r2SCAN, static, by perturbation theory gives NaCaBO$_3$ [Pc, no. 7] a static SHG coefficient d for parallel polarizations in the optimal direction of 0.79 pm/V and a d$_{powder}$(ω = 0) of 0.36 pm/V.
r2SCAN, static, by perturbation theory gives Al$_3$BN$_4$ [Cm, no. 8] a static SHG coefficient d for parallel polarizations in the optimal direction of 2.70 pm/V and a d$_{powder}$(ω = 0) of 1.53 pm/V.